Simulation summary

When GdBiS3 (101) (Pnma) (against: GaAs) is calculated with HSE06, as a correction to r²SCAN+rVV10, the HSE06 ionisation potential (IP) is 6.49 eV and the HSE06 electron affinity is 4.12 eV. We ran r²SCAN+U on ZnMnSnO4 (110) (P4_122) and found that its γ_surf is 1.1 J/m^2. When CaLaAlO4 (I4mm) is calculated with HSE06 with spin-orbit coupling, the ΔEg (smallest vertical gap minus band gap, HSE06 with SOC) is 0.39 eV and the spin–orbit lowering of the HSE06 gap Eg is 0.00 eV. When Ba3Zn5In2O11 (F-43m) is calculated with HSE06, the calculated direct band gap is 3.40 eV.